Ga7AlO12 (P-1), O vacancy, site 2i at 0.45 0.22 0.44 / r²SCAN with HSE06 band edges (remark: further charges may be stable) / emission bandwidth at room temperature for hole capture by a center of charge 0: 0.69 eV
Ruddlesden–Popper Ba₃Zr₂O₇, substitutional nitrogen impurity at the oxygen site (N(O)), at (x, y, z) = (0, 0.5, 0.1), Wyckoff 8g / r²SCAN with HSE06 band edges / FWHM at room temperature of the luminescence from electron capture by a centre of charge 0: 0.64 eV
triclinic C₂₀H₁₄O₂ (#2), carbon vacancy (V(C)), site multiplicity 2, Wyckoff letter i, coordinates 0.25, 0.27, 0.47 / r²SCAN+rVV10 with HSE06 band edges / FWHM at room temperature of the luminescence from electron capture by a centre of charge +1: 0.31 eV
AlVO4 (C2/m), Mo on V's site / r²SCAN with HSE06 band edges (remark: further charges may be stable) / emission bandwidth at room temperature for hole capture by a center of charge 0: 0.61 eV